Calculated properties

## LuHfSbO₆ (P312, No. 149)
r²SCAN+D3(BJ)-ATM results
total (electronic + ionic) dielectric constant: 15

## NaZnSeH (R3̄m, No. 166), under biaxial strain of +1.5% in the (112̄0) plane
DFT-r2SCAN results
total (electronic + ionic) dielectric constant: 10

## Ca₆SnSe₂S₆ (Fm3̄m, No. 225)
DFT-PBEsol results
remark: doubtful
total (electronic + ionic) dielectric constant: 11

## RbTaSCl4 (C2), +1% biaxial strain in the (010) plane
DFT-PBEsol results
total (electronic + ionic) dielectric constant: 8

## monoclinic Ga2S3 (Cc)
DFT-PBEsol results
total (electronic + ionic) dielectric constant: 10
expt.: Ga2S3 (γ, F-43m): static permittivity = 7.5 (298 K, infrared reflectivity)

## Al₄Sb₃As (P4̄3m, No. 215)
DFT-PBEsol results
remark: doubtful
total (electronic + ionic) dielectric constant: 13

## CaCdAsH (P6₃mc, No. 186)
DFT-r2SCAN results
total (electronic + ionic) dielectric constant: 16

## barium aluminum niobate (Ba₂AlNbO₆) (Fm3̄m, No. 225), +2.4% strain along the [111] axis, no transverse cell relaxation
DFT-PBEsol results
total (electronic + ionic) dielectric constant: 32

## Ba3Sr3S2Se4 (C2)
DFT-PBEsol results
total (electronic + ionic) dielectric constant: 13

## Ge2TeS2 (Cc)
DFT-PBEsol results
total (electronic + ionic) dielectric constant: 12

## MgTlBiCl₆ (P312, No. 149), under biaxial strain of +1.2% in the (112̄0) plane
DFT-r2SCAN results
total (electronic + ionic) dielectric constant: 10

## Sr₃CaS₄ (Pm3̄m, No. 221)
DFT-PBEsol results
total (electronic + ionic) dielectric constant: 13

## K₂YO₆Br (Fm3̄m, No. 225), lattice parameters set to K₂YO₆I values
DFT-r2SCAN results
remark: doubtful
total (electronic + ionic) dielectric constant: 27

## BeMg₃Te₄ (Cm, No. 8), -1.5% strain along the [010] axis, no transverse cell relaxation
DFT-r2SCAN results
total (electronic + ionic) dielectric constant: 8

## MgGa₂SeSTe₂ (P1, No. 1)
DFT-r2SCAN results
total (electronic + ionic) dielectric constant: 9

## RbHgScF6 (P312), +1.2% uniaxial strain along [11-20]
DFT-r2SCAN results
total (electronic + ionic) dielectric constant: 8